Computed values

- Ag2CuSbTe4 (No. 121), neutral Ag monovacancy (V_Ag): r2SCAN+rVV10 change of the net moment by a vacancy 0.00 μB
- intermetallic Co3Ru4 (No. 166), (10-14) facet: r²SCAN (remark: perhaps lowered by a distortion) surface energy 2.57 J/m2